Simulation summary

1. ReTeSe in P1̄, No. 2: HSE computed electronic band gap 1.2 eV
2. Nb6As5S4 in P-62m: B3LYP computed electronic band gap 0.0 eV
3. SnHfO₄ in Cmmm, No. 65: HSE computed electronic band gap 4.2 eV
4. TcPbO₃ in R3̄c, No. 167: r²SCAN computed electronic band gap 1.4 eV
5. OsTl₂O₅ in P6₃/m, No. 176: HSE computed electronic band gap 1.4 eV
6. InHf₂B₃ in P3̄m1, No. 164: r²SCAN computed electronic band gap 0.0 eV
7. HfAgCsTeSe₂ in Cmcm, No. 63: HSE computed electronic band gap 0.6 eV
8. In₇NiCu₈Te₁₆ in P4̄, No. 81: r²SCAN computed electronic band gap 0.0 eV
9. In15BAs16 in I-43m: HSEsol computed electronic band gap 0.5 eV
10. Fe₄N₃ in I4/mmm, No. 139: r²SCAN computed electronic band gap 0.0 eV
11. Ir₂La₂CsSi₇ in Cmcm, No. 63: GGA-PBEsol computed electronic band gap 0.0 eV
12. NiFeMn₂B₄ in P1̄, No. 2: r²SCAN computed electronic band gap 0.0 eV